LiTlCl4 [C2/m]
functional: TASK
calculated smallest direct gap: 3.207 eV

SrMg2PtIn [I4mm], (100) surface, film thickness 6.6 Å
functional: DFT (r2SCAN)
density of states within about 0.2 eV of the Fermi level: 0.547 states/eV per atom

Zn5S4Se [I-4]
functional: SevenNet-0+D3(BJ) (machine-learned potential)
bulk modulus: 74 GPa

CoCu2Al4 [R-3m], (11-20) surface, film thickness 4.1 Å
functional: r²SCAN+rVV10
remark: doubtful
density of states within about 0.2 eV of the Fermi level: 0.412 states/eV per atom

Rb4Sn2Te9I [Cm], near configuration
functional: DFT (r2SCAN)
shortest distance between the two I atoms: 3.849 Å

Co2P2O7 [C2/m], (110) surface, film thickness 10.0 Å
functional: hybrid DFT (HSE06)
largest spin moment on one atom: 2.734 μB

Ba6Cu3Al2Ga19 [P2], two widely spaced dopants
functional: rev-vdW-DF2
remark: doubtful
density of states within about 0.4 eV of the Fermi level: 0.349 states/eV per atom

Sc4Ir3 [R-3m]
functional: PET-OMat-S (machine-learned potential)
elastic constant C44: 55.87 GPa
Poisson's ratio (Hill average): 0.341
longitudinal speed of sound in a polycrystal: 4.447 km/s
transverse speed of sound in a polycrystal: 2.184 km/s
elastic Debye temperature: 274.1 K